{"compound": "Sr2N", "space_group": "P-3m1", "method": "r2SCAN+rVV10", "exfoliation energy [meV/Å²]": 62.0, "exfoliation energy [meV/atom]": 260, "exfoliation energy from a better stacking [meV/Å²]": 62.5, "layer states at Fermi level [per eV per atom]": 0.53, "layer work function [eV]": 3.57}
{"compound": "ZrSnBi", "space_group": "P4/nmm", "system": "(101) surface, ending in Bi over Sn", "method": "r2SCAN+rVV10", "tensile surface stress averaged over directions [N/m]": 1.4}
{"compound": "beta-gallium(III) oxide", "system": "calcium–indium defect pair (Ca_Ga–In_Ga)", "method": "HSE", "remark": "shallow levels aren't counted", "highest stable charge [e]": 1, "lowest stable charge [e]": -1}
{"compound": "IrSn4", "space_group": "#152", "system": "(10-10) surface plane, terminated by half a plane of Sn, with Sn beneath", "method": "r²SCAN", "outer atoms move out from slab middle (Sn) [Å]": -0.10}
{"compound": "Na2SnO3 (sodium metastannate)", "space_group": "#15", "system": "(001) surface plane, terminated by half a plane of Na, with 3 O beneath", "method": "r²SCAN", "filled surface states above valence top [eV]": 0.11, "tensile surface stress averaged over directions [N/m]": -0.8}
{"compound": "hexagonal Al4SiC4", "system": "neutral silicon vacancy (V_Si), Si-rich regime", "method": "r²SCAN", "change of net moment [μB]": 0.0}
{"compound": "BiSbSe3", "space_group": "#62", "method": "r2SCAN+rVV10", "energy above hull [meV/atom]": 13, "cohesive energy [eV/atom]": 3.04, "density [g/cm³]": 6.35, "formation energy with spin-orbit coupling [eV/atom]": -0.292}
{"compound": "C (carbon)", "space_group": "#227", "system": "silicon–hydrogen defect pair (Si_C–H_i)", "method": "HSE", "binding energy (positive if they attract) (Fermi level at the valence band's top) [eV]": 0.21, "binding energy (positive if they attract) (Fermi level at the conduction band's bottom) [eV]": -0.01}
{"compound": "MgCd3S4", "space_group": "P-43m", "system": "F on S's site", "method": "r2SCAN+rVV10 with HSE06 band edges", "unpaired electrons (charge +1)": 0.00, "unpaired electrons (charge 0)": 1, "unpaired electrons (charge -1)": 0.00}
{"compound": "Y8Si11", "space_group": "#44", "system": "(011) surface plane, Si-terminated, with Si beneath and, on the other side, Si-terminated, with Y beneath", "method": "r²SCAN", "mean surface energy [J/m²]": 1.14, "mean tensile surface stress averaged over directions [N/m]": 1.7}
{"compound": "MgSn2O5", "space_group": "#63", "system": "tin self-interstitial (Sn_i)", "method": "DD-RSH-CAM", "remark": "further charges may be stable", "transition level above valence band (+4/+2) [eV]": 3.14, "transition level below conduction band (+4/+2) [eV]": 2.09, "transition level above valence band (+2/+1) [eV]": 5.04, "transition level below conduction band (+2/+1) [eV]": 0.19, "transition level above valence band (+1/0) [eV]": 5.18, "transition level below conduction band (+1/0) [eV]": 0.05}
{"compound": "MgSnN2 (magnesium tin nitride)", "space_group": "#122", "system": "nitrogen on the tin site (N_Sn)", "method": "r2SCAN with HSE06 band edges", "transition level above valence band (+1/0) [eV]": 2.02, "transition level below conduction band (+1/0) [eV]": 0.16}